| formula | symmetry | functional | result |
|---|---|---|---|
| monoclinic RbKCuBr₄ | #11 | r2SCAN+rVV10 | nearest-neighbour bond length d(Cu–Br) 2.35 Å; nearest-neighbour bond length d(K–Br) 3.23 Å; nearest-neighbour bond length d(Rb–Br) 3.42 Å |
| Zr$_3$RhZn$_2$ | No. 123 | r2SCAN | D(E$_F$) 0.46 per eV per atom |
| K$_2$UZrO$_6$ | No. 225 | r2SCAN | modulus of rigidity 82.9 GPa; Young's modulus 211 GPa; ν 0.27; crystallographic density D$_x$ 5.68 g cm⁻³; bulk modulus −V(∂P/∂V) 152 GPa; universal anisotropy 0.53 |
| ZrTa4Nb | P-3m1 | r2SCAN | modulus of rigidity 50.2 GPa; Young's modulus 137 GPa; ν 0.37; crystallographic density D$_x$ 13.5 g cm⁻³; bulk modulus −V(∂P/∂V) 173 GPa; universal anisotropy 0.12 |
| tetragonal LuSb₂O₄Cl | #123 | r2SCAN | bulk modulus divided by modulus of rigidity 1.78; longitudinal acoustic velocity 4.66 km s⁻¹; sound velocity v$_T$ (shear mode) 2.64 km s⁻¹; average elastic wave velocity v$_m$ 2.94 km s⁻¹; Debye temperature T$_D$ 352 K; minimum lattice thermal conductivity 0.90 W/m-K |
| Ca$_8$CdTl$_2$ | No. 12 | r2SCAN | formation energy per atom -0.33 eV/atom |
| Cu$_3$As$_4$O$_6$F$_6$ | No. 197 | r2SCAN+U | AFM ordering temperature (T$_N$) 39 K; mean-field transition temperature T$_{MF}$ 59 K; Θ$_{CW}$ -57 K; magnon band width 31 meV; maximum magnon velocity 11 km s⁻¹ |
| KSrTaS$_4$ | No. 11 | r2SCAN+rVV10 | electric field gradient (EFG) V$_{zz}$ at potassium nuclei -0.44 ×10²¹ V/m²; K quadrupolar asymmetry parameter η$_Q$ 0.36; absolute value of the nuclear quadrupole coupling constant of potassium 0.641 MHz; highest NQR transition frequency for K 0.327 MHz; electric field gradient (EFG) V$_{zz}$ at strontium nuclei 3.97 ×10²¹ V/m²; Sr quadrupolar asymmetry parameter η$_Q$ 0.58 |
| La$_2$NiAuZn | No. 11 | r2SCAN | elastic tensor component C$_{46}$ -3.7 GPa |
| CaMg6Ag4 | P-6m2 | r2SCAN | modulus of rigidity 16.3 GPa; Young's modulus 44.1 GPa; ν 0.36; crystallographic density D$_x$ 4.33 g cm⁻³; bulk modulus −V(∂P/∂V) 51.6 GPa; universal anisotropy 0.57 |
| CsCuS | No. 63 | HSE06 | computed E$_g$ 2.62 eV |
| Ce$_3$BeCrS$_7$ | No. 173 | r2SCAN | centre of gravity of the occupied S 3p states with respect to the top of the valence band -3.33 eV |
| RbAcCr$_2$O$_8$ | No. 164 | r2SCAN | computed E$_g$ 3.18 eV |
| SrCaHfSnO6 | F-43m | r2SCAN | electron density-of-states effective mass 0.37 mₑ; conduction band effective density of states N$_c$ at 300 K 5.6e+18 per cm³; energy difference between the first and second conduction bands 0.51 eV; hole mass 2.0 mₑ; density of states effective mass of holes 5.7 mₑ; N$_v$ at 300 K 3.4e+20 per cm³ |
| C$_9$H$_{14}$Br$_2$N$_4$ | No. 11 | r2SCAN+rVV10 shifted to the HSE06 gap | threshold energy for direct absorption of 1 per micrometer 4.52 eV; computed blueshift of the absorption onset from the bandgap 0.20 eV; threshold energy for direct absorption of 10 per micrometer 4.73 eV; absorption coefficient at 589 nm from direct transitions 0.00 per μm; ideal solar cell efficiency for a 0.5 μm thick absorber with direct absorption only 0.0 % |
| CaIrZnAl | C2/m | r2SCAN | bare Drude plasma energy 4.05 eV; minimum unscreened ħω_p over polarizations 2.11 eV; lowest plasmon energy 14.29 eV; −ε$_1$/ε$_2$ at 633 nm 0.21; solar-weighted absorptance of an optically thick sample 40 %; T$_{vis}$ of a 10 nm film 29 % |
| MnO(SeO$_4$) | No. 15 | r2SCAN+U | net magnetic moment μ 0.00 μ_B/atom |
| YSnSe | No. 139 | r2SCAN+rVV10 | L* 67; a* 11; color parameter b* -5; C* (CIELAB color) 12 |
| Ag$_2$Pd(SO$_4$)$_2$ | No. 2 | r2SCAN | average Bader volume per Ag atom 20.0 Å^3; average Bader volume per Pd atom 18.7 Å^3; average Bader volume per S atom 3.6 Å^3; average Bader volume per O atom 14.3 Å^3 |
| anti-K2NiF4-type Ca$_4$P$_2$O | - | r2SCAN shifted to the HSE06 gap | computed blueshift of the absorption onset from the bandgap 0.25 eV; threshold energy for direct absorption of 10 per micrometer 3.11 eV; absorption coefficient at 589 nm from direct transitions 0.00 per μm; ideal solar cell efficiency for a 0.5 μm thick absorber with direct absorption only 14.0 % |
| Mo$_4$BeB$_3$ | No. 25 | r2SCAN | real part of the dielectric constant at a wavelength of 633 nm -2.2; imaginary permittivity ε″ at 633 nm 18 |
| Zr4CrBi2 | I4/mcm | r2SCAN | Curie temperature T$_C$ 411 K; mean-field transition temperature T$_{MF}$ 692 K; Θ$_{CW}$ 692 K; magnon band width 323 meV |
| K2TlInTe4 | I-42m | r2SCAN+rVV10 | nearest-neighbour bond length d(In–Te) 2.83 Å; nearest-neighbour bond length d(Tl–Te) 2.89 Å; nearest-neighbour bond length d(K–Te) 3.63 Å |
| CsLiNpBr$_6$ | No. 163 | r2SCAN+U | computed E$_g$ 2.17 eV |